First-principles data

orthorhombic BaCO3 [Pmmn, no. 59] was studied in r²SCAN, where its highest polar longitudinal frequency equals 1536 cm-1.
Within r²SCAN, monoclinic Na3SnSi3O9F [C2/m, no. 12] (temp. 600 K) is found to have a frequency below which heat is carried in 100 nm grains (50%) of 63 cm-1 and a frequency below which heat is carried in 100 nm grains (90%) of 378 cm-1.